Computed values

Q: What does RPBE ΔSCF on r²SCAN+rVV10 geometries give for a surface Mo atom (bonded to O and 10 Mo, and to Ru of the adsorbate; 1.1 Å below the adsorbate-free surface's top heavy atom; one of 2 alike) beside reacted (benzene)(1,3-cyclohexadiene)ruthenium (split into C6H8Ru (on Mo and O) and C6H6 (with no bond to the surface)) on Mo(110) with half a monolayer of O adsorbed at three-fold hollows in a (2×1) pattern (coverage 0.89 per nm²) (remark: its lab check passed, but had no case like this; other products may be lower)?
A: The Mo 3d5/2 core-level binding energy relative to E_F (calibrated against one experimental peak) is 228.05 eV and the Mo 3d5/2 chemical shift referenced to the substrate's own Mo 3d5/2 line is 0.15 eV.